Cu3Se2 (#8), Li_Cu (7-fold site), 1-in-18 replacement by DFT (PBEsol) → density of electronic states g(E) within roughly 0.4 eV on either side of the Fermi level 0.554 states/eV per atom
Sb2AsPO10 (#5), Bi_Sb, 1-in-4 replacement by PBE0@PBE → calculated width of the largest electronic gap close to E_F 3.651 eV, calculated occupied-unoccupied gap 3.651 eV